scalar-relativistic PBE0 run on isolated neutral Y–Nb diatomic system, lowest-lying state found, measured from the free-atom dissociation limit (remark: not checked against measurements) finished: energy relative to the separated atoms at R = 0.8 Å = 491.8 eV, energy relative to the separated atoms at R = 0.9 Å = 310.1 eV, energy relative to the separated atoms at R = 1 Å = 196.7 eV, energy relative to the separated atoms at R = 1.1 Å = 124.4 eV, energy relative to the separated atoms at R = 1.2 Å = 79.24 eV, energy relative to the separated atoms at R = 1.3 Å = 50.02 eV
RPBE at r2SCAN's lattice run on α-quartz SiO2 (space group P3221), pair made of a substitutional F impurity at the O site and F at an interstitial site, q = 0, point group C1 finished: minimum F-Si bond distance at the defect site = 1.596 Å, length of the 2nd shortest F–Si bond at the defect center = 1.607 Å
optB88-vdW//rev-vdW-DF2 run on tetragonal PdO (space group P42/mmc) (remark: not checked against measurements; counts from a falsely ferromagnetic state of an element) finished: ΔH_f(298 K) from Pd(s) and O2(g, 1 bar), harmonic approximation = -0.610 eV atom⁻¹
HSE06 at r2SCAN's lattice run on wurtzite GaN (space group P63mc), pair made of a substitutional Li impurity at the Ga site and H at an interstitial site, charge -1, C3v symmetry, local vibrational mode: the highest of 6, mainly a stretch of N-H finished: harmonic vibrational wavenumber = 3610 cm^-1
r2SCAN ΔSCF on r2SCAN+rVV10 geometries run on β-Si3N4 (0001) facet functionalized with NH2 at 6.0/nm² and NH at 6.0/nm², C atom (in CH5GaN; bonded to 3 H and Ga) of the adsorbed product of the step N-GaMe2* + NH3 → N-GaMe(NH2)* + CH4 (earlier: GaMe3 binds at N-H and loses Me as CH4), surface concentration Γ = 0.67 nm⁻² (remark: not checked against measurements; the product may have lower forms) finished: E_B(C 1s) − E_B(C 1s, C bonded to 3 H and Ga in gas-phase GaMe3) = -1.70 eV, initial-state part of the C 1s shift (relative to C bonded to 3 H and Ga in gaseous GaMe3) = -0.61 eV, final-state (screening) part of the C 1s shift (relative to C bonded to 3 H and Ga in gaseous GaMe3) = -1.09 eV
HSE06-D3(BJ)//r2SCAN+rVV10 run on a-TiO2 with a surface OH coverage of 4.1 per nm², reaction [C2H3O2]* + Ru(tmm)(CO)3 → [C2H3O2]Ru(tmm)(CO)2* + CO (Ru(tmm)(CO)3 = tricarbonyl(trimethylenemethane)ruthenium) at a full inhibitor layer of acetic acid (bound by AcOH + OH* → C2H3O2* + H2O; 4.1 per nm²), less one molecule per cell,, 1.46 nm² supercell (remark: not checked against measurements; an unconfirmed saddle; one patch of a glass that a learned potential made) finished: TS energy relative to separated reactants = 1.16 eV, activation energy from the adsorbed state = 2.09 eV
PBE0-D3(BJ)//ωB97X-D3(BJ) run on gaseous Zr(OMe)4(NH3), name: amminetetramethoxozirconium (remark: not checked against measurements) finished: IP_vert = 8.66 eV, adiabatic ionisation energy = 7.93 eV
ωB97M-V//ωB97X-D3(BJ) run on gas-phase dissociative electron attachment e⁻ + MoPhF5 → MoPhF4⁻ + F (remark: not checked against measurements) finished: E_th (thermochemical, 0 K) = -0.06 eV
r2SCAN run on hydrogen interstitial (H_i) in amorphous In-Zn oxide with In:Zn = 2:1, q = -1, d(H–Zn) = 1.73 Å, d(H–In) = 2.11, 2.24 Å, nearest H···O = 2.51 Å (remark: a learned potential made the glass; this method's wavenumbers just missed their lab check) finished: frequency of the highest harmonic H mode = 1241 cm^-1, Bader charge on H = -0.49 e
LAK on r2SCAN geometries run on low-density amorphous structure of InGaZnO4 at 5.53 grams per cubic centimetre, hydroxyl's H at interstitial H (charge -1; with two electrons trapped on metals) (remark: such values missed their lab check, which had only other elements; a learned potential made the glass; some sites may ionize in a larger cell; some sites aren't minima in HSE06; most sites include a lasting rearrangement of the glass; most sites are probably less stable than at charge +1) finished: unsigned quadrupolar coupling C_Q of the ²H nucleus, average of 32 sites = 0.247 MHz, ²H quadrupole coupling e²qQ/h (C_Q), smallest magnitude among 32 sites = 0.145 MHz, highest absolute value of C_Q(²H) across 32 sites = 0.309 MHz, site-to-site variation in the absolute ²H quadrupole coupling constant C_Q (1σ, 32 sites) = 0.046 MHz, mean magnitude of the ²H quadrupolar coupling constant C_Q over the 5 sites whose O is bonded to 1 Ga and 1 Zn = 0.267 MHz, size of the quadrupole coupling C_Q of ²H (mean over the 3 sites where its O is bonded to 2 In) = 0.266 MHz
RPBE ΔSCF on r2SCAN+rVV10 geometries run on adsorbate-free Ir(111), surface Ir atom (bonded to 9 Ir, and to S of the adsorbate; 0.1 Å above the adsorbate-free surface's top heavy atom; one of 3 alike) beside reacted SF4 (split into F3S (on Ir) and F (on Ir)), surface concentration Γ = 0.98 nm⁻² (remark: its lab check passed, but had no case like this; other products may be lower) finished: Ir 4f7/2 BE (vs. E_F, one-point calibration to experiment) = 60.43 eV, ΔBE(Ir 4f7/2) vs. the substrate peak = -0.38 eV
ωB97M-V/C-PCM//B3LYP-D4 run on the aqueous cleavage of the Si-N bond of Si(CH3)2(NH2)-NHSiH3 (a cluster model of SiCN) by water, 3 further explicit waters, in pure water, direct path with no adduct (remark: this method missed its lab check) finished: free energy of the pre-reaction complex with respect to the isolated reactants at 25 °C = 23.7 kJ mol⁻¹, free energy of activation (ΔG‡) measured from the separate reactants for Si-N bond rupture accompanied by Si-O bond formation and hydrogen transfer at 25 °C = 131.8 kJ mol⁻¹, ΔG_PC relative to isolated reactants (T = 25 °C) = -11.2 kJ mol⁻¹
transition-state theory on r2SCAN+rVV10 run on clean cobalt (0001) surface, reaction [C2H5O]* + Ru(EtCp)2 → EtCp* + [C2H5O]Ru(EtCp) (Ru(EtCp)2 = bis(ethylcyclopentadienyl)ruthenium) at a full inhibitor layer of ethanol (bound by EtOH → C2H5O* + ½ H2; 5.4 per nm²), less one molecule per cell,, in-plane cell area 1.47 nm², pressure of the gas 10 Pa (remark: not checked against measurements; a lower path may exist; from a constrained structure, not a true saddle; the final products' energy is unknown; the reference layer relaxed to a lower form; with estimated vibrations) finished: log10 of the net rate per site in s⁻¹ at 150 °C, for this reaction in the absence of competing ones = -40.5, log10 of the net rate per site in s⁻¹ at 250 °C, for this reaction in the absence of competing ones = -33.0, log10 of the net rate per site in s⁻¹ at 350 °C, for this reaction in the absence of competing ones = -27.9
r2SCAN + T-matrix and Boltzmann transport run on zinc-blende GaAs (space group F-43m), O on As's site, neutral, 1 unpaired electron, O relaxed off the site (remark: this method missed its lab check; leaves out scattering by the defect's spin or reorientation) finished: lattice thermal conductivity at room temperature for a defect concentration of 1 × 10¹⁷ cm⁻³ = 42.5 W/(m K), k_L (300 K, defect conc. 1e18 cm⁻³) = 41.7 W/(m K), lattice thermal conductivity at room temperature for a defect concentration of 1 × 10¹⁹ cm⁻³ = 36.1 W/(m K), κ_ph (T = 300 K, N_def = 1 × 10²⁰ cm⁻³) = 20.6 W/(m K), κ_L at room temperature with 1 × 10²¹ defects/cm³ = 7.78 W/(m K)
scalar-relativistic PBE0 run on isolated neutral N–Mg diatomic system, lowest-lying state found, measured from the free-atom dissociation limit (remark: not checked against measurements) finished: energy relative to the separated atoms at R = 0.07 Å = 10906.5 eV, energy relative to the separated atoms at R = 0.1 Å = 6478.7 eV, energy relative to the separated atoms at R = 0.125 Å = 4547.1 eV, energy relative to the separated atoms at R = 0.15 Å = 3353.3 eV, energy relative to the separated atoms at R = 0.2 Å = 2032.8 eV, energy relative to the separated atoms at R = 0.25 Å = 1339.9 eV
DD-r2SCAN run on ZrHfO4 (space group Pc), pair made of H at an interstitial site and H at an interstitial site, ordered alloy, ground-state structure in each charge state (remark: not checked against measurements) finished: E(0/−2) - E_VBM = 4.36 eV, dε(0/-2)/dP, referenced to the VBM = 3 meV/GPa, rate of change with pressure of E_C − E_T for the (0/-2) level = 11 meV/GPa
RPBE//rev-vdW-DF2 run on the reaction RuCp2* → Ru(cyclo[CCHCHCHCH])(Cp)* + H* on Ru(0001) precovered with 1.9 (Cp) per nm², 1.59 nm² cell (remark: it binds differently on the clean surface) finished: transition-state energy relative to that on the clean surface, both referenced to the gas phase = 0.51 eV
HSE06 on r2SCAN geometries run on amorphous oxide with a metal composition of In:Ga:Zn = 2:1:1, Zn atom (neighbours O at 1.84, 1.87 and 1.98 Å; nearest metal Zn at 2.87 Å; 2.41 Å from the defect) at an O vacancy (charge +2; the missing O was bonded to 2 In, 1 Ga and 1 Zn; nearest metals In at 2.1 Å, Zn at 2.4 Å, Ga at 2.4 Å, In at 2.7 Å and In at 3.5 Å) (remark: such values missed their lab check; a learned potential made the glass; the structure isn't a minimum in HSE06) finished: ⁶⁷Zn C_Q = 53.4 MHz, quadrupole asymmetry parameter η = 0.48
r2SCAN + transition-state theory run on H_i defect in amorphous In-Ga-Zn oxide, cation ratio In:Ga:Zn = 1:3:6, average over sites (remark: a learned potential made the glass; not checked against measurements) finished: log10 of the proton hop rate (s⁻¹) to another O, lowest-barrier hop, charge state +1, 100 °C = 5.1, log10 of the proton hop rate (s⁻¹) to another O, lowest-barrier hop, charge state +1, 250 °C = 7.4, log10 of the proton hop rate (s⁻¹) to another O, lowest-barrier hop, charge state +1, 400 °C = 8.7
rev-vdW-DF2 run on gaseous InC7H18NO, the monomer of In2(dmap)2(Me)4, from the crystal with space group P21/c, 4 formula units per primitive cell, an ordered model of a disordered crystal finished: dipole moment μ = 4.27 D
CCSD(T)//ωB97X-D3(BJ) run on gas-phase ion-pair formation e⁻ + iBu → CH3CH(CH)CH3⁺ (rearranged) + H⁻ + e⁻, parent molecule: isobutyl radical (remark: not checked against measurements) finished: E_th (thermochemical, 0 K) = 9.69 eV
PBE0-D3(BJ)//ωB97X-D3(BJ) run on gaseous Zr(NEtMe)4, name: tetrakis(ethylmethylamido)zirconium (TEMAZ) (remark: not checked against measurements) finished: IP_vert = 6.90 eV, adiabatic ionisation energy = 6.49 eV
PBEsol on HSE06 geometries run on Al2O3 on 4H-SiC(0001), model's 5 Al atoms bonded to six O in the amorphous Al2O3 in a stack (remark: atoms' shifts narrowly missed their lab check; one small model of the interface; the frozen core made Al's shifts 12% off in test molecules) finished: mean initial-state Al 2p BE shift vs. the mean line inside the a-Al2O3 = -0.22 eV, minimum Al 2p binding-energy shift in the initial-state approximation, referenced to the mean line inside the amorphous Al2O3 layer = -0.70 eV, max. initial-state Al 2p BE shift (vs. mean BE inside the a-Al2O3) = 0.34 eV
HSE06 run on vacant O site near the boundary between non-crystalline HfO2 and non-crystalline InGaZn4O7, d = 5.5 Å from interface 2 into a-HfO2, local coordination 4 × Hf (remark: one site in one model) finished: M_tot (spin) for charge state +2 = 0.00 μ_B, nearest Hf–Hf spacing across the vacancy for q = +2 = 3.56 Å
LDA run on P21/c Hf0.5Zr0.5O2, in-plane lattice fixed to the polar phase's (001) plane at -3% biaxial strain, most stable orientation of this phase, one Hf16Zr16O64 special quasirandom structure (remark: not checked against measurements) finished: energy relative to the polar orthorhombic Pca2_1 film = -34.8 meV per formula unit
harmonic transition-state theory on rev-vdW-DF2 run on reaction N2H4* + Cl* → NH2NH* + HCl* on Rh(111) precovered with 4.0 Cl per nm², surface cell area 1.01 nm² (remark: this method missed its lab check on clean surfaces' barriers) finished: log10 of the forward rate coefficient in s⁻¹ per surface site at 200 °C, for unit coverages of the reactants = 1.5, log10 of the forward rate coefficient in s⁻¹ per surface site at 300 °C, for unit coverages of the reactants = 3.7, log10 of the forward rate coefficient in s⁻¹ per surface site at 400 °C, for unit coverages of the reactants = 5.3
r2SCAN on HSE06 geometries run on α-Al2O3, W at an interstitial site, defect charge +1, electron spin 1/2, point symmetry close to C_i finished: integrated spin density summed over all Al sites = 0.04 electrons, integrated spin density summed over all O sites = 0.25 electrons, integrated spin density summed over all W sites = 0.71 electrons
HSE06 ΔSCF on r2SCAN geometries run on amorphous oxide of In and Ga in the atomic ratio 2:1, In atom (with a share of the trapped electrons; neighbours O at 2.10, 2.14, 2.16 and 2.32 Å; nearest metal In at 2.79 Å; 2.38 Å from the defect) at interstitial H (charge -1; as a hydroxyl; nearest metals Ga at 2.4 Å, In at 2.4 Å, Ga at 2.4 Å, In at 2.7 Å and Ga at 2.7 Å) (remark: not checked against measurements; a learned potential made the glass; the structure isn't a minimum in HSE06; metals trap two of the electrons, and in HSE06 such forms are almost never as stable as charge +1; without the cell's charged background, about 0.2 eV higher per unit of positive charge) finished: core-electron binding energy shift ΔCEBE of In 3d from the In mean in the defect-free film = -0.10 eV
ωB97M-V//ωB97X-D3(BJ) run on the gas-phase dissociative ionization e⁻ + SOCl → SCl⁺ + O + 2 e⁻ (remark: not checked against measurements) finished: E_th (thermochemical, 0 K) = 14.35 eV
LAK on r2SCAN geometries run on amorphous In-Ga-Zn oxide (In:Ga:Zn = 1:2:1), O atom (bonded to 1 In and 2 Ga; 3.25 Å from the defect) at an O vacancy holding two H (charge +2; as one H on metal and a hydroxyl; the missing O was bonded to 1 In, 2 Ga and 1 Zn; nearest metals Ga at 1.7 Å, Ga at 2.2 Å, In at 2.4 Å, Zn at 2.5 Å and Zn at 3.6 Å) (remark: such values missed their lab check; a learned potential made the glass) finished: ¹⁷O C_Q = 4.94 MHz
ωB97X-D3(BJ) run on exit-channel complex of the gas-phase Si(CH3)3(OCH3) + Si(O)(OSiH3)3 → Si(CH2)(CH3)2(OCH3) + Si(OH)(OSiH3)3 reaction, doublet; second reactant: a molecular model of a non-bridging oxygen, which is an Si-O radical; surface modeled: silica finished: entropy minus the summed entropies of the isolated reactants, all at 1 bar and 298 K = -204.2 J/(mol K), sum of Hirshfeld atomic charges Σq over the fragment from reactant 1 = 0.28 e, net spin population on the first reactant fragment = 0.97
r2SCAN-D4/SMD//B3LYP-D4 run on the aqueous cleavage of the Si-O bond of Si(OH)3-OAl(OH)3⁻ (a cluster model of a silicate of Al) by OH⁻, 3 further explicit waters, etchant at 1 mol/L, associative path (remark: this method missed its lab check; in ωB97M-V/SMD it lies below a neighboring minimum, so is no barrier from that side; continuum solvation is poor at so high a charge; includes the metal's uptake of water; the metal may hold too few waters; forms with a further bridge, which can be much lower, were left out) finished: Gibbs free energy change from the isolated reactants to the second transition state (hydrogen transfer) at 25 °C = 59.8 kJ mol⁻¹, ΔG‡ for Si-O bond cleavage via TS3 measured from the separated reactants at 25 °C = 67.4 kJ mol⁻¹